First-principles data

[DFT-r2SCAN] tetragonal Fe3Ge [I4/mmm]: electrons per atom (filled shells, Fe 3d) = 6.8, band centre from the Fermi level (filled shells, Fe 3d) = -2.80 eV, electrons per atom (filled shells, Ge 4s) = 1.5, band centre from the Fermi level (filled shells, Ge 4s) = -10.15 eV, electrons per atom (filled shells, Ge 4p) = 3.4, band centre from the Fermi level (filled shells, Ge 4p) = -4.68 eV
[r²SCAN+U] BaPr2NiO5 [Immm]: mean Bader basin volume (Ba) = 24.3 Å³, mean Bader basin volume (Pr) = 17.0 Å³, mean Bader basin volume (Ni) = 8.9 Å³, mean Bader basin volume (O) = 13.9 Å³